First-principles data

hexagonal carborundum (SiC) (#186), (10-10) facet, terminated by SiC (out of Si₅C₅) over Si₄C₄ (out of Si₅C₅) and Si₆C₆; r2SCAN; work function: 4.77 eV [observed: SiC (phase not stated): work function 3.5 eV (thermionic emission)]
tetragonal ScMgGa₂ (#123), (100) facet, terminated by MgGa over ScGa; r2SCAN; work function: 3.73 eV
YIrSi3 (I4mm), (001) surface, ending in Y over Si; r2SCAN; work function: 2.77 eV
FeCo6Al5 (Cmmm), (001) surface, ending in 3 Co over FeAl2; r2SCAN; work function: 4.31 eV
tetragonal NdRh₂B₂C (#139), (001) facet, terminated by NdC over B; r2SCAN; work function: 3.13 eV
delta-Ti3Hg (Pm-3m), (100) surface, ending in 2 Ti over TiHg; r2SCAN; work function: 3.84 eV
tetragonal Sc₅Rh₄Si₁₀ (#127), (110) facet, terminated by ScSi₄ over 2 Rh; r2SCAN; work function: 4.28 eV
monoclinic HfZr₅C₆ (#12), (010) facet, terminated by Zr₂C₂ over HfZrC₂; r2SCAN; work function: 3.36 eV
Sr4Mn3Ge3O15 (P63/m), (10-10) surface, ending in 2 O over 2 Mn; r2SCAN; work function: 5.10 eV
Sr8N4S (F-43m), (100) surface, ending in 2 Sr over 2 N; r2SCAN+rVV10; work function: 2.57 eV
monoclinic Hg₃TeSe₂ (#9), (110) facet, terminated by Hg over Se and Hg; r2SCAN+rVV10; work function: 4.31 eV
hexagonal Zr₃Ti₃SiAs₂ (#189), (0001) facet, terminated by Ti₃As₂ over Zr₃Si; r2SCAN; work function: 3.89 eV
hexagonal YV₆Sn₆ (#191), (0001) facet, terminated by Sn over 3 V; r2SCAN; work function: 4.92 eV
ZrCu4Ag (F-43m), (100) surface, ending in 2 Cu over Zr; r2SCAN; work function: 4.50 eV
tetragonal ScAu₂ (#139), (101) facet, terminated by Au over Au; r2SCAN; work function: 4.43 eV
tetragonal BaPt₂P (#141), (001) facet, terminated by half a plane of Pt over BaP; r2SCAN+rVV10; work function: 1.86 eV
tetragonal Ca₂Au₂Pb (#127), (100) facet, terminated by Au over Ca; r2SCAN; work function: 3.56 eV
orthorhombic Er₂Ru₃Ge₅ (#72), (101) facet, terminated by Ru over Ge; r2SCAN; work function: 4.18 eV
Fe3Co (Cmcm), (110) surface, ending in FeCo over 2 Fe; r2SCAN; work function: 4.24 eV
tetragonal SrRu₂Zn₂B (#123), (001) facet, terminated by Zn over Ru₂B; r2SCAN; work function: 4.04 eV
φ-AgIn₂ (#140), (110) facet, terminated by In over 2 Ag; r2SCAN; work function: 4.11 eV
tetragonal Ti₂Mo₂Ru (#139), (101) facet, terminated by half a plane of Ru over Mo; r2SCAN; work function: 3.69 eV
orthorhombic LaCoZn₂ (#63), (010) facet, terminated by La over 2 Zn; r2SCAN; work function: 2.61 eV
tetragonal CaGa₂Al₂ (#139), (101) facet, terminated by half a plane of Ca over Al; r2SCAN; work function: 3.17 eV